* LiAg$_{2}$Al [Fm-3m, cubic], r2SCAN structure: r2SCAN + SOC + Boltzmann transport with a constant mean free path (remark: not checked against measurements) three-axis average of the transverse orbital MR at a field-mean free path product of 100 T nm 0.47 %, three-axis average of the transverse orbital MR at a field-mean free path product of 1000 T nm 18 %, ordinary (orbital) longitudinal magnetoresistance averaged over three axes at a field–mean-free-path product of 100 T nm 0.20 %, ordinary (orbital) longitudinal magnetoresistance averaged over three axes at a field–mean-free-path product of 1000 T nm 8.2 %
* Lu$_{3}$Pt$_{4}$ [R-3, rhombohedral], r2SCAN structure: r2SCAN + SOC + Boltzmann transport with a constant mean free path (remark: not checked against measurements) three-axis average of the transverse orbital MR at a field-mean free path product of 100 T nm 2.4 %, three-axis average of the transverse orbital MR at a field-mean free path product of 1000 T nm 58 %, ordinary (orbital) longitudinal magnetoresistance averaged over three axes at a field–mean-free-path product of 100 T nm 1.2 %, ordinary (orbital) longitudinal magnetoresistance averaged over three axes at a field–mean-free-path product of 1000 T nm 23 %